Simulation summary

the reaction tmm* + O* → CH2C(CH)CH2* + OH* on Ru(10-15), tmm: trimethylenemethane by optB88-vdW//rev-vdW-DF2 (remark: the same calculation in rev-vdW-DF2 missed its lab check) -> E_TS − E_IS, with the reactants adsorbed separately as the initial state 1.76 eV
TaBr₂* + H* → TaBr* + HBr* on the N-terminated ε-TaN(10-11) surface by r2SCAN+rVV10//rev-vdW-DF2 (remark: the same calculation in rev-vdW-DF2 missed its lab check; only an estimate, as no saddle converged) -> E_TS − E_IS, with the reactants adsorbed separately as the initial state 3.29 eV
formation of HI* and OH* from H₂O* and I* on Ni-terminated δ-Ni₂Si(100), axes chosen so that b < a < c by r2SCAN+rVV10//rev-vdW-DF2 (remark: the same calculation in rev-vdW-DF2 missed its lab check) -> E_TS − E_IS, with the reactants adsorbed separately as the initial state 1.36 eV
the reaction AlH(CH3)2Cl* + Ir(CO)3* → Ir(CH3)(CO)3* + AlH(CH3)Cl* on Al/Ir-terminated IrAl(110) by optB88-vdW//rev-vdW-DF2 (remark: the same calculation in rev-vdW-DF2 missed its lab check; a bond is so stretched that an adsorbate may be little more than its pieces) -> E_TS − E_IS, with the reactants adsorbed separately as the initial state 1.48 eV
the reaction RuCl2(CO)3* + Si* → RuCl(CO)3* + SiCl* on Ru/Si-terminated CsCl-type RuSi(110) by optB88-vdW//rev-vdW-DF2 (remark: the same calculation in rev-vdW-DF2 missed its lab check) -> E_TS − E_IS, with the reactants adsorbed separately as the initial state 0.37 eV
reaction NH₃* + Br* → NH₂* + HBr* on Al-terminated Al₃Ta(110) by r2SCAN+rVV10//rev-vdW-DF2 (remark: the same calculation in rev-vdW-DF2 missed its lab check; a lower minimum lies just before the saddle) -> E_TS − E_IS, with the reactants adsorbed separately as the initial state 1.51 eV
Langmuir–Hinshelwood step Al(CH₃)₃Cl* + MoO₂Cl* → Al(CH₃)₂Cl* + MoO₂(CH₃)Cl* on Mo(321) by RPBE//rev-vdW-DF2 (remark: close to its periodic image, so may depend on the cell's size; the barrier may be far too high, as the path may not begin at the reactant's lowest pose; only an estimate, as no saddle converged) -> E_TS − E_IS, with the reactants adsorbed separately as the initial state 0.34 eV
reaction H₂O* + Br* → HBr* + OH* on Si-terminated Mo₃Si(110) by r2SCAN+rVV10//rev-vdW-DF2 (remark: the same calculation in rev-vdW-DF2 missed its lab check) -> E_TS − E_IS, with the reactants adsorbed separately as the initial state 0.75 eV